Calculated properties

Within HISS, a freestanding sheet of PtS₂Cl₂ (space group C2/m, monoclinic) (3 layers) is found to have a calculated VBM–CBM gap of 1.79 eV. the double perovskite Ca₂ScOsO₆ (010) surface (11.2 Å film) was studied in HSE06 hybrid DFT (remark: not the ground state), where its calculated VBM–CBM gap equals 2.00 eV.